Simulation summary

SiC (space group #186), substitutional As on the Si site at the (3,1) single Shockley stacking fault on the (0001) plane, 4H polytype, Zhdanov notation read towards the Si face, charge state +1; PBEsol on rescaled r²SCAN geometries (VASP) (remark: not checked against measurements; uncertain by about 0.005 eV from the potential step across the fault); segregation energy (on the site nearest the fault plane, negative if bound, from the bulk's hexagonal site, from the side of the polar fault on which the guest's energy is lower) 0.024 eV; segregation energy (on the lowest site near the fault, negative if bound, from the bulk's hexagonal site, from the side of the polar fault on which the guest's energy is lower) -0.003 eV
Zr (space group #194), Ta replacing Zr at the I2 fault, (0001) plane,; PBEsol on r²SCAN geometries (remark: not checked against measurements); segregation energy at the site closest to the fault plane (negative = bound) -0.097 eV
BP (space group #216), Sb substituting for P at the (111) coherent twin boundary, twinned by rotation, not reflection, net charge 0; PBEsol on rescaled r²SCAN geometries (VASP) (remark: not checked against measurements); segregation energy at the site closest to the fault plane (negative = bound) -0.121 eV
Ti (space group P63/mmc), Sc on Ti's site at the I2 stacking fault on (0001); RPBE on r²SCAN geometries (remark: not checked against measurements); segregation energy at the site closest to the fault plane (negative = bound) 0.048 eV; ΔE_seg (most favorable site near the fault, negative = segregation favored) 0.004 eV